DFT results

We ran r2SCAN on Cs2PaTe3O12 (space group R-3m) and found that its σ_abs/V for a small spherical nanoparticle in water at λ = 400–700 nm is 2.9 μm²/μm³ and its σ_abs/V for a small spherical nanoparticle in water at λ = 700–1350 nm is 6.2 μm²/μm³.
When the ruthenium iridium antimonide RuIrSb6 (space group C2/m, no. 12) is calculated with r2SCAN+rVV10, the bulk resistivity times mean free path along the axis where the product is largest is 42.3 ×10⁻¹⁶ Ω m².
When C28H24Co2N6O12 (space group P-1, no. 2) is calculated with r2SCAN+rVV10, the electric field gradient V_zz at Co is 2.37 ×10²¹ V/m², the EFG asymmetry parameter η at the Co site is 0.57, the Co NQCC (absolute value) is 24.1 MHz and the highest Co NQR frequency is 4.98 MHz.
We ran r2SCAN+U shifted to the HSE06 gap on the potassium uranium chloride KUCl5 (space group C2/c, no. 15) and found that its direct absorption onset at α = 1 μm⁻¹ is 4.52 eV, its computed absorption edge offset above E_g is 1.15 eV, its direct absorption onset at α = 10 μm⁻¹ is 4.88 eV, its absorption coefficient at 589 nm from direct transitions is 0.00 per μm and its η_max of an ideal 0.5 μm thick solar cell (direct transitions only) is 0.1 %.
We ran r2SCAN+U on Ni2Mn3Sb(PO4)6 (space group P1) and found that its magnetic moment per atom is 0.11 Bohr magnetons per atom.
We ran r2SCAN on Sr2MgIn4Ga3 (space group P-4m2) and found that its enthalpy of formation is -0.42 eV per atom.
When Yb(IO3)3·2H2O (space group P-1, no. 2) is calculated with r2SCAN+rVV10, the Pugh ratio (K/G) is 1.59, the P-wave velocity V_P is 3.44 km s⁻¹, the transverse wave speed c_T is 2.01 km s⁻¹, the mean sound speed is 2.23 km s⁻¹, the Θ_D is 289 K and the lower limit of lattice thermal conductivity is 0.79 W/mK.
When the lanthanum platinum carbide La6Pt2C (space group P21/c, no. 14) is calculated with r2SCAN, the computed E_gap is 0.00 eV.
We ran r2SCAN on YIr2Ga2 (space group I4/mmm) and found that its unscreened plasma frequency is 4.82 eV, its root-mean-square Fermi velocity is 6.52 ×10⁵ m/s, its ρλ is 14.5 ×10⁻¹⁶ Ω m², its smallest principal plasma frequency is 4.14 eV, its plasma frequency along the direction where it is highest is 5.96 eV and its product of bulk resistivity and mean free path (ρ_0λ) along the optimal axis is 10.0 ×10⁻¹⁶ Ω m².
We ran r2SCAN on the lanthanum copper tungsten oxide LaCuW2O8 (space group P-1, no. 2) and found that its shear modulus is 38.4 GPa, its Young's modulus of elasticity is 101 GPa, its Poisson coefficient is 0.32, its density is 7.10 g cm⁻³, its bulk modulus B is 85.0 GPa and its universal elastic anisotropy index is 0.86.
When Sc4SnCSb (space group Cmcm) is calculated with r2SCAN, the average QTAIM charge of Sc is 1.54 e, the average QTAIM charge of Sn is -2.01 e, the average QTAIM charge of C is -2.29 e and the average QTAIM charge of Sb is -1.87 e.
We ran r2SCAN+U on TlFe3(SO4)2(OH)6 (space group R-3m) and found that its valence band effective density of states N_v at 300 K is 2.6e+19 cm⁻³, its ΔE to next VB (same spin) is 0.69 eV and its energy distance to the opposite-spin VBM is 0.09 eV.